First-principles data

V_O near the SiO2/relaxed Si0.5Ge0.5(001) interface, 0.1 Å into the Si0.5Ge0.5 from interface 1, total charge 0, reaction: Si-Si + H2 → Si-H + H-Si
functional: HSE06 + transition-state theory with a kT/h prefactor
remark: one path at one site in one model; the reactants have a lower arrangement; not checked against measurements
common logarithm of the forward rate coefficient in s⁻¹, with zero-point correction, at 125 °C: -5.7
common logarithm of the forward rate coefficient in s⁻¹, with zero-point correction, at 400 °C: 2.1

SiO2 on strained Si0.75Ge0.25(110), lattice-matched in-plane to Si, Si dangling bond (backed by three Si, a centre of the Pb family) near the interface, 0.7 Å into the Si0.75Ge0.25 from interface 2, total charge 0, reaction: Si• + HF → Si-F + H
functional: r²SCAN+rVV10 + transition-state theory with a kT/h prefactor
remark: one path at one site in one model; the released atom ends up bonded, not free; not checked against measurements
common logarithm of the forward rate coefficient in s⁻¹, with zero-point correction, at 125 °C: 3.7
common logarithm of the forward rate coefficient in s⁻¹, with zero-point correction, at 400 °C: 7.7
log10 of the reverse-reaction rate per second with zero-point vibrational energy correction, 125 °C: -1.4
log10 of the reverse-reaction rate per second with zero-point vibrational energy correction, 400 °C: 4.7

O vacancy in the near-interface region of amorphous HfO2 on a single WS2 layer, 1.6 Å into the amorphous HfO2 from interface 2, total charge +1, reaction: H in the O vacancy → the vacancy + H on a nearby anion
functional: r²SCAN+rVV10 + transition-state theory with a kT/h prefactor
remark: one path at one site in one model; may include a change elsewhere in the stack; not checked against measurements
common logarithm of the forward rate coefficient in s⁻¹, with zero-point correction, at 125 °C: -19.6
common logarithm of the forward rate coefficient in s⁻¹, with zero-point correction, at 400 °C: -6.1

O vacancy in the near-interface region of amorphous SiO2 on a single MoS2 layer, 8.0 Å into the amorphous SiO2 from interface 1, total charge 0, reaction: Si-Si + H2O → Si-OH + H-Si
functional: RPBE + transition-state theory with a kT/h prefactor
remark: one path at one site in one model; may include a change elsewhere in the stack; not checked against measurements
common logarithm of the forward rate coefficient in s⁻¹, with zero-point correction, at 125 °C: 7.6
common logarithm of the forward rate coefficient in s⁻¹, with zero-point correction, at 400 °C: 10.0
log10 of the reverse-reaction rate per second with zero-point vibrational energy correction, 125 °C: -23.1
log10 of the reverse-reaction rate per second with zero-point vibrational energy correction, 400 °C: -8.1

near-interface Ga dangling bond backed by three As, HfO2 on GaAs(110), 1.0 Å into the GaAs from interface 2, the lower (110) face of GaAs against HfO2, total charge 0, reaction: Ga• + H2O → Ga-OH + H
functional: HISS + transition-state theory with a kT/h prefactor
remark: one path at one site in one model; the dangling bond's spin starts on another atom; the released atom ends up bonded, not free; the reactants have a lower arrangement; not checked against measurements
common logarithm of the forward rate coefficient in s⁻¹, with zero-point correction, at 125 °C: 7.7
common logarithm of the forward rate coefficient in s⁻¹, with zero-point correction, at 400 °C: 10.0

a regular Si-O bond near the interface of amorphous SiO2 on β-Ga2O3(-201), 1.7 Å into the amorphous SiO2 from interface 1, total charge 0, reaction: Si-O + H2 → Si-H + H-O
functional: HISS + transition-state theory with a kT/h prefactor
remark: one path at one site in one model; the bonds that change differ from those named; an end point may not be fully relaxed; more than one step, with one saddle converged; the reactants have a lower arrangement; not checked against measurements
common logarithm of the forward rate coefficient in s⁻¹, with zero-point correction, at 125 °C: -2.3
common logarithm of the forward rate coefficient in s⁻¹, with zero-point correction, at 400 °C: 4.1

undercoordinated Si atom with three O neighbours near the interface in model 4 of SiO2 on Si(001), 3.3 Å into the amorphous SiO2 from interface 1, total charge +1, reaction: Si-H + H on an anion → bare Si + H2
functional: r²SCAN + transition-state theory with a kT/h prefactor
remark: one path at one site in one model; the same calculation in HSE06 missed its lab check
common logarithm of the forward rate coefficient in s⁻¹, with zero-point correction, at 125 °C: 3.5
common logarithm of the forward rate coefficient in s⁻¹, with zero-point correction, at 400 °C: 7.6

regular Al-O bond near the Al2O3/4H-SiC(0001) interface, 1.3 Å into the amorphous Al2O3 from interface 1, the Si face, (0001), of 4H-SiC against Al2O3, total charge 0, reaction: Al-O + H2O → Al-OH + H-O
functional: r²SCAN+rVV10 + transition-state theory with a kT/h prefactor
remark: one path at one site in one model; an end point may not be fully relaxed; r2SCAN's zero-point terms may not suit the hybrids; not checked against measurements
common logarithm of the forward rate coefficient in s⁻¹, with zero-point correction, at 125 °C: -2.3
common logarithm of the forward rate coefficient in s⁻¹, with zero-point correction, at 400 °C: 4.1
log10 of the reverse-reaction rate per second with zero-point vibrational energy correction, 125 °C: 10.3
log10 of the reverse-reaction rate per second with zero-point vibrational energy correction, 400 °C: 11.6